Simulation summary

Q: What does r2SCAN meta-GGA give for cubic TiNiSb (space group F-43m)?
A: The shear modulus G is 65.6 GPa, the elastic modulus is 169 GPa, the negative ratio of transverse to axial strain is 0.29, the density is 7.32 g cm⁻³, the incompressibility K is 132 GPa and the Ranganathan–Ostoja-Starzewski anisotropy index is 0.00.

Q: What does r²SCAN+rVV10 give for GdHAt2 (space group P63/mmc)?
A: The formation energy per atom is -1.18 eV per atom.